Simulation summary

MS-PBEl gives AgInPb5 (space group P4/mmm) a DOS within ~0.2 eV of EF of 0.503 states/eV per atom.
GGA-PBEsol predicts that Al4N2PAs (space group R3m) has a DOS within ~0.2 eV of EF of 0.128 states/eV per atom.
GGA-PBEsol gives CuV2Si2 (space group P4/mbm) a DOS within ~0.2 eV of EF of 1.073 states/eV per atom.
MS-B86bl gives VAsSiO (space group Pmma) a DOS within ~0.2 eV of EF of 0.394 states/eV per atom, a spin polarization P close to the Fermi level of 1.03 % and a maximum local spin moment of 1.722 μB.
GGA-PBEsol predicts that Fe5Co (space group P2/m) has a DOS within ~0.2 eV of EF of 0.834 states/eV per atom, a spin polarization P close to the Fermi level of 23.60 % and a maximum local spin moment of 2.381 μB.
BEEF-vdW predicts that Sr4AgCu3 (space group Pmm2) has a DOS within ~0.2 eV of EF of 0.573 states/eV per atom.
GGA-PBEsol predicts that LiMgLa2Rh2Si4 (space group C222) has a DOS within ~0.2 eV of EF of 0.632 states/eV per atom.
HSE gives Gd2AgZn (space group P4/mmm) (+1% biaxial strain in the (001) plane) a DOS within ~0.2 eV of EF of 0.565 states/eV per atom, a spin polarization P close to the Fermi level of 16.13 %, a maximum local spin moment of 7.345 μB, a strain energy per atom of 1.477 meV/atom and an average in-plane normal stress (+ tensile, − compressive) of 0.887 GPa.
DFT-LDA gives rock-salt indium phosphide a DOS within ~0.2 eV of EF of 0.520 states/eV per atom and an avg. Fermi velocity vF of 7.717 10⁵ m/s.
rMS-RPBEl predicts that NdCuSn3 (space group I4mm) (remark: not the ground state; doubtful) has a DOS within ~0.2 eV of EF of 1.359 states/eV per atom and a spin polarization P close to the Fermi level of 76.43 %.
HSE gives Sc2FeCo3 (space group R-3m) (-0.8% biaxial strain in the (0001) plane) a DOS within ~0.2 eV of EF of 0.338 states/eV per atom, a spin polarization P close to the Fermi level of -32.05 % and a maximum local spin moment of 2.845 μB.
HSE predicts that Hf2Mo (space group C2/m) has a DOS within ~0.2 eV of EF of 0.627 states/eV per atom.
DFT-LDA predicts that Sr2PtZn (space group P2_1/m) has a DOS within ~0.2 eV of EF of 0.510 states/eV per atom.
revTPSS gives Y2Cr2Si3 (space group C2/m) a DOS within ~0.2 eV of EF of 0.664 states/eV per atom.
GGA-PBEsol gives GaNbCN (space group P-6m2) a DOS within ~0.2 eV of EF of 0.548 states/eV per atom.
optB88-vdW predicts that AgAl4 (space group R-3m) has a DOS within ~0.2 eV of EF of 0.322 states/eV per atom.
DFT-LDA gives HfTaF6 (space group Fm-3m) (remark: doubtful: a missing or small moment may come from starting with too little spin, or none) a DOS within ~0.2 eV of EF of 1.056 states/eV per atom.
BEEF-vdW predicts that MnFe3PdPt5 (space group Pmm2) (on the lattice of MnFe3PdNi5) has a DOS within ~0.2 eV of EF of 1.000 states/eV per atom, a spin polarization P close to the Fermi level of 13.28 % and a maximum local spin moment of 2.716 μB.
HSE predicts that Nb7Mo (space group P4/mmm) (+0.75% biaxial strain in the (110) plane) has a DOS within ~0.2 eV of EF of 1.001 states/eV per atom, a strain energy per atom of 1.186 meV/atom and an average in-plane normal stress (+ tensile, − compressive) of 1.438 GPa.
HISS+SOC gives Cu6Si (space group R-3m) a DOS within ~0.2 eV of EF of 0.205 states/eV per atom.
HSE gives W2RuPt2Si4 (space group P3m1) a DOS within ~0.2 eV of EF of 0.326 states/eV per atom.
r²SCAN predicts that Ba2CuCd4Al3 (space group P-4m2) has a DOS within ~0.2 eV of EF of 0.430 states/eV per atom.
r²SCAN predicts that Co2Pd3Ni4 (space group C2/m) has a DOS within ~0.2 eV of EF of 0.881 states/eV per atom, a spin polarization P close to the Fermi level of -73.83 % and a maximum local spin moment of 2.062 μB.
SCAN gives MoRu2Zn (space group Fm-3m) a DOS within ~0.2 eV of EF of 0.175 states/eV per atom and an avg. Fermi velocity vF of 4.698 10⁵ m/s.
GGA-PBEsol predicts that LaOs2In2B (space group P4/mmm) has a DOS within ~0.2 eV of EF of 0.354 states/eV per atom.
HSE12 gives Sc3CP (space group Cmcm) a DOS within ~0.2 eV of EF of 0.406 states/eV per atom.
GGA-PBEsol predicts that Sc4AgNi2Zn (space group R-3m) has a DOS within ~0.2 eV of EF of 0.749 states/eV per atom, a Voigt–Reuss–Hill shear modulus of 36.38 GPa, a Hill Young's modulus EH of 97.55 GPa, a c11 of 155.0 GPa, a c12 of 78.77 GPa and a c13 of 75.13 GPa.
SOGGA gives NiAgPt5 (space group R3m) a DOS within ~0.2 eV of EF of 1.508 states/eV per atom, a spin polarization P close to the Fermi level of -22.21 % and a maximum local spin moment of 0.700 μB.
OFR2 gives Ti2PtTe6 (space group C2/m) (at 6 GPa) a DOS within ~0.2 eV of EF of 0.548 states/eV per atom.
vdW-DF-cx gives Ta6FeP2 (space group P-62m) (+2.25% shear strain between [1-100] and [11-20]) a DOS within ~0.2 eV of EF of 0.690 states/eV per atom.
r²SCAN gives Ag6AlSn3 (space group Cm) (on the lattice of Ag6AlGa3) (remark: doubtful) a DOS within ~0.2 eV of EF of 0.284 states/eV per atom.
GGA-PBEsol predicts that Zr4SnC2Se (space group P-6m2) has a DOS within ~0.2 eV of EF of 0.350 states/eV per atom, a Voigt–Reuss–Hill shear modulus of 98.26 GPa, a Hill Young's modulus EH of 241.5 GPa, a c11 of 260.2 GPa, a c12 of 75.21 GPa and a c13 of 98.39 GPa.